First-principles data

| compound | symmetry | case | functional | result |
|---|---|---|---|---|
| alpha-Al₂O₃ | R3̄c | Sb replacing Al (Sb_{Al}), zero net charge | r²SCAN | d_Sb–O (3 nearest O) 2.11 Å; spring constant along the Sb–O axis for each of the 3 nearest O atoms 7.3 eV/Å²; Sb–O distance (4th to 6th nearest O atoms) 2.24 Å; radial spring constant between antimony and the 4th to 6th closest oxygen atoms 2.5 eV/Å² |
| monoclinic ZrO₂ | - | Sb replacing Zr (Sb_{Zr}), in the q = +1 charge state | GGA-PBEsol | 5th shortest Sb–O interatomic distance 2.07 Å; bond-stretching force constant k between Sb and its 5th closest O atom 6.0 eV/Å²; 6th shortest Sb–O interatomic distance 2.13 Å; bond-stretching force constant k between Sb and its 6th closest O atom 1.7 eV/Å²; 7th shortest Sb–O interatomic distance 2.35 Å; bond-stretching force constant k between Sb and its 7th closest O atom -2.7 eV/Å² |
| α-Ga₂O₃ | R3̄c | Sb replacing Ga (Sb_{Ga}), zero net charge | GGA-PBEsol | d_Sb–O (3 nearest O) 2.15 Å; spring constant along the Sb–O axis for each of the 3 nearest O atoms 5.2 eV/Å²; Sb–O distance (4th to 6th nearest O atoms) 2.26 Å; radial spring constant between antimony and the 4th to 6th closest oxygen atoms 2.1 eV/Å² |
| wurtzite BeO | P6₃mc | Sb replacing Be (Sb_{Be}), in the q = +1 charge state | r²SCAN | d_Sb–O (3 nearest O) 2.03 Å; spring constant along the Sb–O axis for each of the 3 nearest O atoms 13.9 eV/Å²; 4th shortest Sb–O interatomic distance 2.11 Å; bond-stretching force constant k between Sb and its 4th closest O atom 8.5 eV/Å² |
| ZnInGaO₄ | R3m | Sb replacing In (Sb_{In}), ordered approximant, net defect charge +2 e | HSE | d_Sb–O (5 nearest O) 2.01 Å; spring constant along the Sb–O axis for each of the 5 nearest O atoms 9.2 eV/Å²; 6th shortest Sb–O interatomic distance 2.01 Å; bond-stretching force constant k between Sb and its 6th closest O atom 8.6 eV/Å² |
| periclase (MgO) | - | Sb replacing Mg (Sb_{Mg}), in the q = +3 charge state | HSE | d_Sb–O (6 nearest O) 1.98 Å; spring constant along the Sb–O axis for each of the 6 nearest O atoms 12.1 eV/Å² |